Computed values

compound  method  remark  result
Cu2O with 10^16 lithium dopant atoms per cubic centimetre, synthesized at 1100 °C with the anion share set to 1  HSE06 with PBEsol spin-orbit shift  -  acceptor level 0.145 eV
550 °C-grown Ge with 10^20.41/cm³ Ga doping  HSE (25% exact exchange in Si, 33% in Ge)  -  acceptor level 0.00983 eV
GaSb with 10^19.52 zinc dopant atoms per cubic centimetre, synthesized at 550 °C with the anion share set to 0.5  HSE (33% exact exchange) with PBEsol spin-orbit shift  -  acceptor level 0.0106 eV
4H-SiC, doped with 10^20 cm⁻³ Al, grown at 2200 °C with anion share 1 and 10^−1 bar of hydrogen, annealed at 1200 °C  HSE06 with charged-cell correction  hydrogen from H2 or its compound with the anion, whichever gives it the lower chemical potential  acceptor level 0.213 eV
GaN doped to 10^19 cm⁻³ with magnesium, grown at 1250 °C in 10^−2 bar of hydrogen with the anion chemical potential a fraction 0.9 of the way from the anion-poor to the anion-rich limit, and subsequently annealed at 800 °C  VASP (PBEsol)  hydrogen from H2 or its compound with the anion, whichever gives it the lower chemical potential  acceptor level 0.218 eV
ZnSe-based alloy (ZnTe fraction: 11%, dopant: Li, doping level: 10^17.3/cm³, growth temp.: 800 °C, anion share: 0.5)  VASP (PBEsol with hybrid band edges)  -  acceptor level 0.0779 eV; log10 of the solubility per cm³ 20.40; supersaturation -0.587 eV
ZnTe incorporating 30% MgTe and 10^20.7 silver atoms per cm³, grown at 1000 °C with anion share 1 under a hydrogen pressure of 10^−1 bar and subsequently heat-treated at 500 °C  VASP (PBEsol with hybrid band edges)  -  acceptor level 0.244 eV; supersaturation 0.0434 eV
AlN doped to 10^17.9 cm⁻³ with magnesium, grown at 900 °C in 10^0 bar of hydrogen with the anion chemical potential a fraction 1 of the way from the anion-poor to the anion-rich limit, and subsequently annealed at 850 °C  VASP (PBEsol)  hydrogen from H2 or its compound with the anion, whichever gives it the lower chemical potential  acceptor level 0.253 eV
CuAlS2:Na ([Na] = 10^18.8 cm⁻³, growth temperature 700 °C, anion share 1, Cu share 0.5)  HSE (33% exact exchange)  -  acceptor level 0.215 eV
GeO2 doped to 10^18.3 cm⁻³ with gallium and grown at 700 °C in 10^−0.5 bar of hydrogen with the anion chemical potential a fraction 0.9 of the way from the anion-poor to the anion-rich limit  VASP (PBEsol)  hydrogen from H2 or its compound with the anion, whichever gives it the lower chemical potential  acceptor level 0.112 eV
sample of Cu2O with 10^18 Na and 10^20.5 Ag dopant atoms per cubic centimeter that was grown at 875 °C (anion share 1, hydrogen pressure 10^0 bar) before annealing at 600 °C  Ours   (r2SCAN)  hydrogen from H2 or its compound with the anion, whichever gives it the lower chemical potential  acceptor level 0.145 eV; log10 of the compensating charge per cm³ 16.08; supersaturation 0.0430 eV
4H-SiC, doped with 10^18.4 cm⁻³ Al and 10^20 cm⁻³ As, grown at 2050 °C with anion share 1 and 10^−1 bar of hydrogen, annealed at 2050 °C  Ours   (r2SCAN)  hydrogen from H2 or its compound with the anion, whichever gives it the lower chemical potential  acceptor level 0.160 eV; supersaturation 1.13 eV
ZnTe with 10^19 phosphorus dopant atoms per cubic centimetre, synthesized at 1000 °C with the anion share set to 0.3  HSE (33% exact exchange) with PBEsol spin-orbit shift  -  acceptor level 0.0447 eV
SnSe with 10^19.75 lithium dopant atoms per cubic centimetre, synthesized at 500 °C with the anion share set to 1  HSE (33% exact exchange)  -  acceptor level 0.00219 eV
SnS with 10^18.5 sodium dopant atoms per cubic centimetre, synthesized at 280 °C with the anion share set to 1  HSE (33% exact exchange)  -  acceptor level 0.00140 eV
ZnSe, doped with 10^18.8 cm⁻³ Na, grown at 1000 °C with anion share 1 and 10^−1 bar of hydrogen, annealed at 500 °C  VASP (PBEsol with hybrid band edges)  -  acceptor level 0.0820 eV; supersaturation 0.128 eV
WSe2, doped with 10^20.6 cm⁻³ Nb, grown at 1100 °C with anion share 0.7  HSE06 with charged-cell correction  -  acceptor level 0.139 eV
CuInSe2 with 30% CuGaSe2, doped with 10^19 cm⁻³ Li, grown at 580 °C with anion share 0.9 and copper share 0.2  Ours   (r2SCAN)  -  acceptor level 0.0393 eV
MoTe2 with 10^20.7 niobium dopant atoms per cubic centimetre, synthesized at 800 °C with the anion share set to 0.6  HSE06 with charged-cell correction  -  acceptor level 0.108 eV
CuInSe2:Zn ([Zn] = 10^18.5 cm⁻³, growth temperature 550 °C, anion share 1, Cu share 0.3)  VASP (PBEsol)  -  acceptor level 0.0386 eV
beryllium-doped c-BN grown at 1700 °C (anion share 1) with a doping level of 10^18.8 cm⁻³  VASP (PBEsol with hybrid band edges)  -  acceptor level 0.378 eV
4H-SiC, doped with 10^18.7 cm⁻³ Al, grown at 1600 °C with anion share 1  HSE06 with charged-cell correction  -  acceptor level 0.213 eV
ZnO doped to 10^20.4 cm⁻³ with lithium, grown at 1300 °C in 10^0 bar of hydrogen with the anion chemical potential a fraction 1 of the way from the anion-poor to the anion-rich limit, and subsequently annealed at 800 °C  HSE (33% exact exchange) with charged-cell correction  hydrogen from H2 or its compound with the anion, whichever gives it the lower chemical potential  acceptor level 0.499 eV
BP with 10^19.9 silicon dopant atoms per cubic centimetre, synthesized at 1100 °C with the anion share set to 0  HSE06 (33% exact exchange in cubic BN) with charge corrections  -  acceptor level 0.0895 eV
Ge, doped with 10^20.2 cm⁻³ Al, grown at 720 °C  HSE (25% exact exchange in Si, 33% in Ge)  -  acceptor level 0.00736 eV
GaSb, doped with 10^19 cm⁻³ Cd, grown at 525 °C with anion share 0.91  HSE (33% exact exchange) with PBEsol spin-orbit shift  -  acceptor level 0.0128 eV
cubic solid solution of 30% AlN in GaN doped with magnesium to 10^16 cm⁻³ and grown at an anion share of 1 and a temperature of 750 °C  VASP (PBEsol with hybrid band edges)  -  acceptor level 0.222 eV
GaAs, doped with 10^18.8 cm⁻³ Zn, grown at 600 °C with anion share 0.33 and 10^−1 bar of hydrogen, annealed at 475 °C  HSE (33% exact exchange) with charged-cell correction  -  acceptor level 0.0236 eV
Ga2O3, doped with 10^19.3 cm⁻³ Mg, grown at 1300 °C with anion share 0  Ours   (r2SCAN)  -  acceptor level 0.385 eV
ZnTe co-doped with 10^19.1 cm⁻³ P and 10^20.7 cm⁻³ S and grown at 1000 °C with an anion share of 0.5  HSE (33% exact exchange) with PBEsol spin-orbit shift  -  acceptor level 0.0447 eV
4H-SiC:Ga ([Ga] = 10^20.2 cm⁻³, growth temperature 1425 °C, anion share 0.3)  Ours   (r2SCAN)  -  acceptor level 0.183 eV
CdTe with 10^16.75 lithium dopant atoms per cubic centimetre, synthesized at 1000 °C with the anion share set to 0.8  HSE (33% exchange) with PBEsol spin-orbit shift  -  acceptor level 0.0498 eV